BiSbTe₂Br₂ (Pm) by rVV10 → volume 34.8 Å³ per atom
Zr₂TaSe₄Te₂ (C2/m) by PET-OMAD-S (machine-learned potential) → volume 25.2 Å³ per atom